Within r2SCAN, a Ga atom (bonded to 4 O; 3.76 Å from the defect) at an O vacancy (charge 0; the missing O was bonded to 1 In, 1 Ga and 2 Zn; nearest metals Ga at 1.7 Å, Zn at 1.7 Å, In at 2.6 Å, Zn at 2.8 Å and Ga at 3.7 Å) in non-crystalline InGaZnO<sub>4</sub> formed by cooling at 3 kelvin per picosecond (remark: such values missed their lab check; a learned potential made the glass) is found to have a ⁷¹Ga quadrupole coupling C_Q (eQV_zz/h) of 28.0 MHz and an electric-field-gradient (EFG) asymmetry η of 0.70.